Simulation summary

With ωB97M-V//ωB97X-D3(BJ), we obtain for the gas-phase dissociative ionization e⁻ + ZnEt2(PMe3) → ZnEt(PMe3)⁺ + C2H5 + 2 e⁻ (remark: not checked against measurements) a reaction threshold energy from thermochemistry at 0 K of 7.27 eV.
With ωB97M-V//ωB97X-D3(BJ), we obtain for the gas-phase dissociative electron attachment e⁻ + Co(EtCp)H → Co(EtCp)⁻ + H (remark: not checked against measurements) a reaction threshold energy from thermochemistry at 0 K of 2.37 eV.
With r2SCAN-D4//ωB97X-D3(BJ), we obtain for dissociative electron attachment to gas-phase MoCl5(NCO) producing MoCl5⁻ and NCO (remark: not checked against measurements) a reaction threshold energy from thermochemistry at 0 K of -1.93 eV.
With r2SCAN-D4//ωB97X-D3(BJ), we obtain for dissociative electron attachment to gas-phase GaBr2I yielding GaBr2⁻ + I (remark: not checked against measurements) a reaction threshold energy from thermochemistry at 0 K of -0.19 eV.
Calculations on the gas-phase ion-pair formation e⁻ + Ru(EtCp)(dmpd) → Ru(dmpd)⁺ + EtCp⁻ + e⁻ (dmpd: 2,4-dimethylpentadienyl) with ωB97M-V//ωB97X-D3(BJ) (remark: not checked against measurements) yield a reaction threshold energy from thermochemistry at 0 K of 9.31 eV.
With PBE0-D3(BJ)//ωB97X-D3(BJ), we obtain for the gas-phase dissociative ionization e⁻ + VO(OH)3 → VO(OH)2 + OH⁺ + 2 e⁻ (remark: not checked against measurements) a reaction threshold energy from thermochemistry at 0 K of 16.86 eV.
Calculations on dissociative electron attachment to gas-phase CuH2 yielding H⁻ and CuH with PBE0-D3(BJ)//ωB97X-D3(BJ) (remark: not checked against measurements) yield a reaction threshold energy from thermochemistry at 0 K of 0.74 eV.
Calculations on dissociative electron attachment to gas-phase RuF2(CO) yielding RuF(CO)⁻ + F with PBE0-D3(BJ)//ωB97X-D3(BJ) (remark: not checked against measurements) yield a reaction threshold energy from thermochemistry at 0 K of 1.95 eV.